Computed values

Calculations on the dissociation step *Rh(CH2CHCH2)(CO) → *Rh(CH2CHCH2) + *CO on the (100) facet of Rh with rev-vdW-DF2 (remark: this method missed its lab check) yield an Ea from the adsorbed reactant of 0.23 eV.

Calculations on the reaction N(CH3)2* → CH3NCH2* + H* on Al/Cu-terminated θ-CuAl2(101) with r²SCAN+rVV10//rev-vdW-DF2 (remark: the same calculation in rev-vdW-DF2 missed its lab check) yield an Ea from the adsorbed reactant of 1.64 eV.

With RPBE//rev-vdW-DF2, we obtain for the reaction Ru(dmpd)2* → Ru(CH3C(CH)CHC(CH2)CH3)(dmpd)* + H* on Ru(0001) precovered with 5.0 O per nm² (1.59 nm² cell, dmpd: 2,4-dimethylpentadienyl) (remark: the reactant is unbound in this method, so this means little) an Ea from the adsorbed reactant of 0.45 eV.

Calculations on the decomposition of chemisorbed or physisorbed CHCCH to surface-bound CHCC and H on Al/Ru-terminated RuAl(110) with RPBE//rev-vdW-DF2 yield an Ea from the adsorbed reactant of 0.66 eV.

With optB88-vdW//rev-vdW-DF2, we obtain for the reaction Ir(C2H4)2(acac)* → Ir(C2H4)(acac)* + C2H4* on Ir(111) precovered with 5.6 NH per nm² (1.61 nm² cell, acac: acetylacetonate) (remark: the same calculation in rev-vdW-DF2 missed its lab check on clean surfaces' barriers; the layer has a lower arrangement that the search missed; the layer rearranges into a higher form than its reference, and a lower one may exist; the search may have missed a lower arrangement of the layer) an Ea from the adsorbed reactant of 0.98 eV.

With RPBE//rev-vdW-DF2, we obtain for the reaction cyclo[CH(SiI2)CHCHCHCH]* → cyclo[CH(SiI)CHCHCHCH]* + I* on Si-terminated ZrSi2(021) (axes c < a < b) (remark: the saddle is mainly another motion than the bond's breaking; the top lies below the separated reactants or products) an Ea from the adsorbed reactant of -0.01 eV.

Calculations on Ti(CH3)Cl(a) → TiCl(a) + CH3(a), Ti5Si3(0001), Si/Ti termination with RPBE//rev-vdW-DF2 (remark: the program warned about an electronic state) yield an Ea from the adsorbed reactant of 0.64 eV.

Calculations on cleavage of SiH4* into SiH3* + H* on a NiSi2(111) slab terminated by Si and pre-covered by 7.8 CO per nm² (1.15 nm² cell) with r²SCAN+rVV10//rev-vdW-DF2 (remark: the same calculation in rev-vdW-DF2 missed its lab check on clean surfaces' barriers; the surface itself rearranges; the layer rearranges into a lower form than its reference; an adsorbed state may be short-lived; the layer has a lower arrangement that the search missed; counts from the reactant's rearranged layer; the top may be too high, as its layer is in a higher form than the reactant's; the layer is metastable; only an estimate, as no saddle converged) yield an Ea from the adsorbed reactant of 0.79 eV.

Calculations on the reaction TiF4* → TiF3* + F* on Al-terminated γ-TiAl(110) precovered with 6.6 C2H5 per nm² (1.37 nm² cell) with optB88-vdW//rev-vdW-DF2 (remark: the same calculation in rev-vdW-DF2 missed its lab check on clean surfaces' barriers; the surface itself rearranges; the layer rearranges into a higher form than its reference, and a lower one may exist; may include a further rebuilding of the surface) yield an Ea from the adsorbed reactant of 0.16 eV and a coverage-induced shift of the transition-state energy from its clean-surface value, both relative to the gas phase of 1.54 eV.

With RPBE//rev-vdW-DF2, we obtain for the surface reaction Cu(CF3C(O)CC(CF3)O)(ad) → Cu(ad) + CF3C(O)CC(CF3)O(ad) on Al/Cu-terminated η2-CuAl (001) in the b < c < a axis convention (remark: an earlier saddle may be higher) an Ea from the adsorbed reactant of 0.19 eV.

Calculations on the splitting of CH2C(C)CH2* into CH2CC* and CH2* on the NiAl(100) surface with aluminum as the outermost layer with rev-vdW-DF2 (remark: this method missed its lab check) yield an Ea from the adsorbed reactant of 1.85 eV.

Calculations on the dissociation of adsorbed Ta(CH3OH)(CH3O)(NH2) to adsorbed Ta(CH3O)(NH2) and CH3OH on N-terminated ε-TaN(10-11) with optB88-vdW//rev-vdW-DF2 (remark: the same calculation in rev-vdW-DF2 missed its lab check) yield an Ea from the adsorbed reactant of 0.61 eV.